Simulation summary

Sr3Sc3Sb4 (Cm) by r2SCAN (remark: the magnetic order is undecided) => largest atomic moment 0.27 μB, magnetisation 0.04 T, size of the spin polarisation at Fermi level 98 %, lead of parallel spins over the best other order 2 meV per magnetic atom
WSiO4 (C2/m, monoclinic) by HSE06 => calculated band gap 1.11 eV
GaSi3 (P-1, triclinic) by the learned potential PET-MAD, at its own relaxed structure and not DFT's => volume in a learned potential, at its own relaxed structure 20.07 Å³ per atom, formation energy in a learned potential, at its own relaxed structures 0.045 eV per atom, energy above rivals in a learned potential, at its own relaxed structures 45 meV per atom
Ta2Os2Ir4GaCu3S16 (I-42m, tetragonal), (101) facet by r2SCAN (remark: may be polar) => surface energy 0.85 J/m2
AgAs15O40 (C2, monoclinic), start: HSE06 by derived from G0W0@HSE06 => widening of HSE06's gap by G0W0 1.41 eV
orthorhombic MgSiN2 by HSE06 => volume 10.6 Å³/atom
MnCuTeO4F2 (Pna21, orthorhombic) by r2SCAN+U => largest atomic moment 4.15 μB, magnetisation 0.43 T, lead of parallel spins over the best other order -46 meV per magnetic atom
IrNi2O5 (P-1, triclinic) by r2SCAN+U => formation energy -0.89 eV/atom
ScSiH (Cmcm, orthorhombic) by r2SCAN => density 3.29 g/cm³, cohesive energy 4.32 eV/atom, states at Fermi level 0.171 per eV per atom
ordered Sc0.5In0.5N (P3, trigonal) by r2SCAN => volume 13.8 Å³/atom
NbRuK2O6 (Fm-3m, cubic) by HSE06 => calculated band gap 0.85 eV
Au2V5Nb (P-4m2, tetragonal), (100) facet by r2SCAN => surface energy 2.33 J/m2
Rh3As13 (R-3, rhombohedral), spin-restricted by r2SCAN+rVV10 => formation energy -0.27 eV/atom
MgAgLaSe3 (R3m, rhombohedral) by r2SCAN+rVV10 => magnetic moment 0.00 μB/atom
Mg3ScN3 (Pmma) by r2SCAN => volume 12.7 Å³/atom
Pd2S (P-421c, tetragonal) by r2SCAN+rVV10 => magnetic moment 0.00 μB/atom
defect chalcopyrite ZnGa2Se4 (I-4) by r2SCAN => formation energy -0.77 eV/atom
Al2CuPN4 (Pnma, orthorhombic) by r2SCAN => bulk modulus 209 GPa
NiZr2O5 (P-1) by r2SCAN+U => largest atomic moment 1.66 μB, magnetisation 0.00 T, lead of parallel spins over the best other order -62 meV per magnetic atom
MoFeF6 (Pmn21, orthorhombic), (010) facet by r2SCAN+U => surface energy 0.59 J/m2
alpha-quartz-type AlPO4 by HSE06 => calculated band gap 7.71 eV [expt.: AlPO4 (phase not stated): optical gap 8.1 eV]
VCuO2 (R-3m, rhombohedral) by r2SCAN+rVV10 (remark: the magnetic order is undecided) => magnetic moment 0.00 μB/atom
TiGa2O2 (Pmma, orthorhombic) by r2SCAN => magnetic moment 0.00 μB/atom
Cr3ReO8 (P-3m1) by r2SCAN (remark: the magnetic order is undecided) => largest atomic moment 2.16 μB, magnetisation 0.00 T, lead of parallel spins over the best other order -33 meV per magnetic atom
CdI2-type SiS2, spin-restricted by r2SCAN+rVV10 => density 2.79 g/cm³, cohesive energy 4.31 eV/atom [expt.: SiS2 (Ibam): density 2.02 g/cm³ (298 K), cohesive energy 4.21 eV per atom (heats of formation)]
CsBaYAl2V8Si14O46 (P1) by r2SCAN+U+rVV10 => volume 18.0 Å³/atom
AgGeTe2 (C2/m) by r2SCAN+rVV10 => magnetic moment 0.00 μB/atom
rutile-type SiO2 by r2SCAN+rVV10 => bulk modulus 317 GPa [expt.: bulk modulus 314 GPa (stishovite, isothermal)]
PdFeAs (I-4m2, tetragonal) by r2SCAN => formation energy -0.11 eV/atom
GaLuO (P4/nmm, tetragonal) by r2SCAN => density 8.12 g/cm³, energy above competing phases 116 meV/atom, cohesive energy 5.59 eV/atom, states at Fermi level 0.33 per eV per atom
LiBaAcIrO6 (F-43m) by r2SCAN => density 8.54 g/cm³, energy above competing phases -28 meV/atom, cohesive energy 5.45 eV/atom
Nb3Ti2C (P21/m, monoclinic), spin-restricted by r2SCAN => volume 15.5 Å³/atom